Within DFT-LDA, orthorhombic NaKTl2Br4 (Cmmm) is found to have an E_mix (ref. NaTl3Br4 and NaK3Br4, both Cmmm) of -0.476 meV per atom.